First-principles data

r²SCAN run on H at the Σ11 (113)[1-10] symmetric tilt grain boundary in fcc Cu, solute coverage 1.18 atoms/nm² (remark: this method missed its lab check) finished: energy change on moving the solute from its most stable bulk Cu site to the most stable segregation site (negative if bound) = -0.11 eV